Simulation summary

EuSrO₂ (space group P4/mmm, no. 123) by PBE -> net magnetic moment 1.75 μB per atom
Co₃RuSi₄ (space group R3, no. 146) by PBEsol -> net magnetic moment 0.10 μB per atom
GdPt₄In (space group F4̄3m, no. 216), +1.5% biaxial strain in the (001) plane by PBEsol+U -> net magnetic moment 1.19 μB per atom